crystal, symmetry, method, formation energy [eV/atom]
cubic LaAgO3, Pm-3m, vdW-DF-cx, -1.73
argyrodite Li6PO5Br, -, DFT-PBEsol, -2.23
hexagonal Y2SnC, P6_3/mmc, DFT-HSE06, -0.68
monoclinic ThSnSe3, P2_1/m, DFT-r2SCAN, -1.36